DFT results

PBEsol gives a 2-atom Ni cluster on the bare MgO(100) surface (unreacted with the surface) (remark: the same calculation in r2SCAN+rVV10 missed its lab check) an energy of the heaped or upright form less the flat-lying form of 0.44 eV. PBEsol gives a 4-atom Cu cluster on α-cristobalite SiO2(101) with 4.9 Si-H per nm² (unreacted with the surface) (remark: the same calculation in r2SCAN+rVV10 missed its lab check; rests on an intact structure that is metastable against reacting with the surface) an energy of the heaped or upright form less the flat-lying form of 0.97 eV. r2SCAN+rVV10 predicts that 4-atom Ru cluster on the unpassivated (001) surface of β-Mo2N-type tetragonal W2N (unreacted with the surface) (remark: this method missed its lab check; rests on an intact structure that is metastable against reacting with the surface; the slab's magnetism may be an artefact; the surface is metastable, as it has a lower form) has an energy of the heaped or upright form less the flat-lying form of 0.91 eV. rev-vdW-DF2 gives a 3-atom Al cluster on the bare GaN(10-10) surface (unreacted with the surface) (remark: the same calculation in r2SCAN+rVV10 missed its lab check) an energy of the heaped or upright form less the flat-lying form of 1.11 eV. PBEsol predicts that a 5-atom Rh cluster on the bare ZrN(100) surface (unreacted with the surface) (remark: the same calculation in r2SCAN+rVV10 missed its lab check) has an energy of the heaped or upright form less the flat-lying form of -0.88 eV. PBEsol predicts that a 2-atom Ag cluster on the bare TiC(100) surface (unreacted with the surface) (remark: the same calculation in r2SCAN+rVV10 missed its lab check) has an energy of the heaped or upright form less the flat-lying form of 0.60 eV. r2SCAN+rVV10 gives a 6-atom Ir cluster on a free monolayer of MoS2, with one top S in 16 missing (unreacted with the surface) (remark: this method missed its lab check; the flat form isn't level) an energy of the heaped or upright form less the flat-lying form of -1.13 eV. HSE06+D3(BJ)//r2SCAN+rVV10 gives Ta_2 on single-layer WSe2 (unreacted with the surface) (remark: the same calculation in r2SCAN+rVV10 missed its lab check; rests on an intact structure that is metastable against reacting with the surface; the heaped form may be barely stable, or a saddle; the flat form isn't level) an energy of the heaped or upright form less the flat-lying form of 1.23 eV. PBEsol gives 4-atom Nb cluster on the Cu(111) surface (unreacted with the surface) (remark: the same calculation in r2SCAN+rVV10 missed its lab check) an energy of the heaped or upright form less the flat-lying form of 1.22 eV. PBEsol gives a 6-atom Ru cluster on bare β-Si3N4(0001) (unreacted with the surface) (remark: the same calculation in r2SCAN+rVV10 missed its lab check; the surface is metastable, as it has a lower form) an energy of the heaped or upright form less the flat-lying form of 0.81 eV. rev-vdW-DF2 predicts that a 4-atom Mg cluster on graphene (unreacted with the surface) (remark: the same calculation in r2SCAN+rVV10 missed its lab check; a larger cell may hold a lower, longer shape) has an energy of the heaped or upright form less the flat-lying form of -0.26 eV. PBEsol predicts that a 4-atom Zn cluster on Ru(0001) (unreacted with the surface) (remark: the same calculation in r2SCAN+rVV10 missed its lab check; a larger cell may hold a lower, longer shape) has an energy of the heaped or upright form less the flat-lying form of 0.98 eV. RPBE gives Mo5 cluster adsorbed on the bare TiN(111) surface with Ti termination (unreacted with the surface) (remark: the same calculation in r2SCAN+rVV10 missed its lab check; the slab's magnetism may be an artefact) an energy of the heaped or upright form less the flat-lying form of 1.16 eV. PBEsol predicts that a 2-atom Mo cluster on θ-TaN(0001) with a full layer of NH in the sites of the next N (unreacted with the surface) (remark: the same calculation in r2SCAN+rVV10 missed its lab check; rests on an intact structure that is metastable against reacting with the surface; an idealized termination) has an energy of the heaped or upright form less the flat-lying form of 0.30 eV. rev-vdW-DF2 predicts that Sb_3 on single-layer WS2 (unreacted with the surface) (remark: the same calculation in r2SCAN+rVV10 missed its lab check; a much lower form may have been missed; the heaped form may be barely stable, or a saddle) has an energy of the heaped or upright form less the flat-lying form of 1.22 eV. r2SCAN+rVV10 predicts that 3-atom Al cluster on the W(110) surface (unreacted with the surface) (remark: this method missed its lab check) has an energy of the heaped or upright form less the flat-lying form of 2.10 eV.